{"formula": "trigonal Ba3 O9 Sn2 Zr1", "sg": "P-3m1", "xc": "DFT (PBE)", "ΔEf [eV per atom]": -2.56}
{"formula": "orthorhombic Cu1 Ni1 Ru1", "sg": "Fmm2", "xc": "AM05", "calculated bandgap energy [eV]": 0.00}